DFT results

La2NiRhO6 (P21/c) was studied in Meep, on r2SCAN with the gap of HSE06, where its contrast of the reticle's dense line/space pattern equals 100 % and its mask's best-focus shift between two pitches equals 13.6 nm.